Calculations on Al₃AuIr₂Zr₃(10-10) (space group P-62m, no. 189) (12.6-Å-thick slab) with DFT-r2SCAN yield an electron work function of 3.97 eV.
Calculations on the (010) surface plane of Hf₂N (dihafnium nitride) (space group Pnnm, no. 58) (5.4-Å-thick slab) with DFT-HSE06 yield an electron work function of 3.62 eV.
With DFT (LDA), we obtain for AlZnCuNi(110) (space group P4mm, no. 99) (4.1-Å-thick slab) an electron work function of 4.74 eV.
Calculations on PtRh₂Sc₃(101) (space group P4/mmm, no. 123) (9.1-Å-thick slab) with HSE12 yield an electron work function of 3.17 eV.
Calculations on PdNbTiHf(110) (space group P4mm, no. 99) (11.5-Å-thick slab) with DFT-r2SCAN yield an electron work function of 4.13 eV.
With DFT-r2SCAN, we obtain for the (010) surface plane of Mn (elemental manganese) (space group Cmcm, no. 63) (13.7-Å-thick slab) an electron work function of 4.71 eV. As measured, Mn (I-43m) has a work function of 3.9 eV.
With optB88-vdW, we obtain for Ni₅Ta(100) (space group C2/m, no. 12) (3.8-Å-thick slab) (remark: doubtful) an electron work function of 4.49 eV.
With DFT-PBEsol, we obtain for Ni₂TaHf₃(110) (space group Fmm2, no. 42) (8.8-Å-thick slab) an electron work function of 4.01 eV.
Calculations on neutral As_Si (site 2 of 3) in a sheet of SiAs (silicon monoarsenide) (36-site supercell) with DFT-HSE06 yield an electron work function of 4.19 eV.
With DFT-r2SCAN, we obtain for a (100) slab of Ga₂Ni₂Ca (thickness ≈ 8 Å, Li substituted for the outermost Ca) an electron work function of 4.26 eV.
With r2SCAN+rVV10, we obtain for double perovskite PtNiLa₂O₆(010) (8.5-Å-thick slab) an electron work function of 5.28 eV.
Calculations on a (010) slab of CuAg₅ (thickness ≈ 8 Å, indexed as {11-20} in the underlying hexagonal cell, Zn substituted for the outermost Ag) with BEEF-vdW yield an electron work function of 4.33 eV.